Task: estimate the phonons alone in r2SCAN, at 300 K result for hexagonal KBaAu₄ in P6/mmm, hexagonal.
Answer: r2SCAN electron mean free path at 300 K 13.7 nm

Task: estimate the phonons alone in r2SCAN, at 300 K result for trigonal Mg₂AgB₃ in P-3m1, trigonal.
Answer: r2SCAN electron mean free path at 300 K 16.3 nm

Q: What does phonons alone in r2SCAN, at 300 K give for hexagonal Zr₃B₄S in P6₃/mmc, hexagonal?
A: The r2SCAN electron mean free path at 300 K is 29.0 nm.

Q: What does phonons alone in r2SCAN, at 300 K give for tetragonal zirconium disilicide (ZrSi₂) in P4₂/nmc, tetragonal?
A: The r2SCAN electron mean free path at 300 K is 13.0 nm.

Task: estimate the phonons alone in r2SCAN, at 300 K result for trigonal ordered ZnGa₀.₂₅Al₁.₇₅ in P3m1, trigonal.
Answer: r2SCAN electron mean free path at 300 K 14.0 nm

Task: estimate the phonons alone in r2SCAN, at 300 K result for hexagonal Na₂Ta₃S₆ in P-62m, hexagonal.
Answer: r2SCAN electron mean free path at 300 K 3.9 nm

Task: estimate the phonons alone in r2SCAN, at 300 K result for hexagonal Ni₂SbTe₂ in P6₃/mmc, hexagonal.
Answer: r2SCAN electron mean free path at 300 K 7.7 nm

Task: estimate the phonons alone in r2SCAN, at 300 K result for cubic LiMg₂Ag in Fm-3m, cubic.
Answer: r2SCAN electron mean free path at 300 K 21.3 nm

Q: What does phonons alone in r2SCAN, at 300 K give for HfZr2O in Pnna?
A: The r2SCAN electron mean free path at 300 K is 4.7 nm.

Q: What does phonons alone in r2SCAN, at 300 K give for tetragonal ScCuAl₄ in P4/mmm, tetragonal?
A: The r2SCAN electron mean free path at 300 K is 15.7 nm.

Task: estimate the phonons alone in r2SCAN, at 300 K result for MnP-type PdSi in Pnma.
Answer: r2SCAN electron mean free path at 300 K 9.6 nm

Task: estimate the phonons alone in r2SCAN, at 300 K result for orthorhombic Ti₂VB₃ in Cmcm, orthorhombic.
Answer: r2SCAN electron mean free path at 300 K 6.5 nm